Simulation summary

At the ωB97M-V/SMD//B3LYP-D4 level, the water-induced splitting of the Si–N linkage of Si(NH2)3-NH2 (a molecular model of silicon nitride) in aqueous media (associative reaction in pure water with 3 more waters included explicitly) (remark: this method missed its lab check; ωB97M-V's Si-N barriers are far below those from measured etch rates) shows a maximum Gibbs energy rise from the reactants or any minimum to a later transition state at 25 °C of 74.8 kJ mol⁻¹ and a log10 of the pseudo-first-order Eyring rate constant per bond in s⁻¹ at 25 °C in pure water of -0.3.
According to PBE0-D3(BJ)/SMD//B3LYP-D4, Si-H bond cleavage in Si(SiH3)(SnH3)(OH)-H (SiGeSn cluster model) by aqueous OH⁻ (1 M etchant, 3 more waters treated explicitly, associative channel, distinct from the lowest-lying path found) (remark: this method missed its lab check) has a maximum Gibbs energy rise from the reactants or any minimum to a later transition state at 25 °C of 61.2 kJ mol⁻¹.
At the LC-ωPBE-D3(BJ)/SMD//B3LYP-D4 level, the hydrolysis of the Si–H bond of SiF3-H in water (competing associative path, not the lowest found, 3 extra explicit waters, pure water) (remark: this method missed its lab check; rough, as a constrained structure stands in for a saddle) shows a maximum Gibbs energy rise from the reactants or any minimum to a later transition state at 25 °C of 65.2 kJ mol⁻¹.
At the ωB97M-V/C-PCM//B3LYP-D4 level, the aqueous cleavage of the Si-O bond of Si(OH)-O at a corner of the cube Si8O12, whose other corners bear H (a cluster model of SiO2) by F⁻ (associative attack at 1 molar etchant, with 3 more water molecules included explicitly) (remark: this method missed its lab check; B3LYP-D4 and ωB97M-V disagree, so the saddle may be misplaced) shows a maximum Gibbs energy rise from the reactants or any minimum to a later transition state at 25 °C of 122.5 kJ mol⁻¹ and a log10 of the per-bond transition state theory rate in s⁻¹ at 25 °C in 1 M etchant of -8.7.